Computed values

tetragonal ZnFeGeO$_{4}$ (space group P4$_{1}$22, tetragonal)
functional: r2SCAN+U
11 component of the elastic stiffness tensor in Voigt notation: 306 GPa
12 component of the elastic stiffness tensor in Voigt notation: 111 GPa
13 component of the elastic stiffness tensor in Voigt notation: 144 GPa
33 component of the elastic stiffness tensor in Voigt notation: 226 GPa
44 component of the elastic stiffness tensor in Voigt notation: 94.1 GPa
66 component of the elastic stiffness tensor in Voigt notation: 53.4 GPa

orthorhombic Sc$_{2}$HfRu$_{2}$ (space group Cmmm, orthorhombic)
functional: r2SCAN
optical absorption per unit volume of a small spherical particle in water between 400 and 700 nm: 13 μm²/μm³
optical absorption per unit volume of a small spherical particle in water between 700 and 1350 nm: 4.6 μm²/μm³